Calculated properties

GGA-PBE gives YFe4Si2 (Pnnm) a maximum on-site magnetic moment of 1.79 μ_B, a magnetization of 0.00 T, a magnitude of the spin polarisation P at the Fermi energy of 0.0 % and a min(E_non-FM) − E_FM of -41 meV per magnetic atom.

r²SCAN gives LiGaVO4 (C2) a maximum on-site magnetic moment of 0.75 μ_B, a magnetization of 0.00 T and a min(E_non-FM) − E_FM of -3.9 meV per magnetic atom.

r²SCAN predicts that Fe6BC (P21/m) has a maximum on-site magnetic moment of 2.70 μ_B, a magnetization of 2.11 T, a magnitude of the spin polarisation P at the Fermi energy of 35 % and a min(E_non-FM) − E_FM of 70 meV per magnetic atom.

GGA-PBE gives Fe4O3Br6 (R3m) a maximum on-site magnetic moment of 3.06 μ_B and a magnetization of 0.23 T.

r2SCAN+U gives cesium yttrium iron oxide (Cs3YFe2O6) (P-3m1) a maximum on-site magnetic moment of 3.56 μ_B, a magnetization of 0.00 T and a min(E_non-FM) − E_FM of -7 meV per magnetic atom.

r²SCAN predicts that Ti3Sn2 (R-3m) has a maximum on-site magnetic moment of 1.04 μ_B, a magnetization of 0.42 T, a magnitude of the spin polarisation P at the Fermi energy of 2 % and a min(E_non-FM) − E_FM of 0.0 meV per magnetic atom.

r²SCAN gives the Zr-Fe-Al compound Zr2FeAl3 (Pmna) a maximum on-site magnetic moment of 2.52 μ_B, a magnetization of 0.00 T, a magnitude of the spin polarisation P at the Fermi energy of 0.0 % and a min(E_non-FM) − E_FM of -102 meV per magnetic atom.

r2SCAN+U gives potassium lithium manganese fluoride (KLi2MnF6) (P2/m) (remark: the magnetic order is undecided) a maximum on-site magnetic moment of 4.23 μ_B, a magnetization of 0.37 T and a min(E_non-FM) − E_FM of 0.0 meV per magnetic atom.

r²SCAN gives NiMnCr2O6 (R3) a maximum on-site magnetic moment of 2.67 μ_B, a magnetization of 0.86 T and a min(E_non-FM) − E_FM of -62 meV per magnetic atom.

r²SCAN gives lanthanum yttrium hydride (LaY2H4) (R-3m) a maximum on-site magnetic moment of 0.11 μ_B, a magnetization of 0.06 T, a magnitude of the spin polarisation P at the Fermi energy of 8 % and a min(E_non-FM) − E_FM of 50 meV per magnetic atom.

r²SCAN gives Mo3MnCo2B4 (Pmm2) a maximum on-site magnetic moment of 2.80 μ_B, a magnetization of 0.21 T, a magnitude of the spin polarisation P at the Fermi energy of 7 % and a min(E_non-FM) − E_FM of 154.4 meV per magnetic atom.

r2SCAN+rVV10 gives cubic PbMnO3 a maximum on-site magnetic moment of 2.36 μ_B, a magnetization of 0.00 T and a min(E_non-FM) − E_FM of -53 meV per magnetic atom.

r²SCAN gives tetragonal Tl2Ba2CuO6 a maximum on-site magnetic moment of 0.46 μ_B, a magnetization of 0.00 T, a magnitude of the spin polarisation P at the Fermi energy of 0.0 % and a min(E_non-FM) − E_FM of -37 meV per magnetic atom.

r²SCAN predicts that Nb4WN3H2 (P-6m2) has a maximum on-site magnetic moment of 0.24 μ_B, a magnetization of 0.10 T, a magnitude of the spin polarisation P at the Fermi energy of 23 % and a min(E_non-FM) − E_FM of 0.0 meV per magnetic atom.

r2SCAN+U predicts that BaMn(TeO3)2 (R-3) has a maximum on-site magnetic moment of 4.34 μ_B, a magnetization of 0.00 T and a min(E_non-FM) − E_FM of -1 meV per magnetic atom.

r²SCAN gives Ba3NiCmO6 (R-3c) (remark: the magnetic order is undecided) a maximum on-site magnetic moment of 6.13 μ_B, a magnetization of 0.53 T and a magnitude of the spin polarisation P at the Fermi energy of 100 %.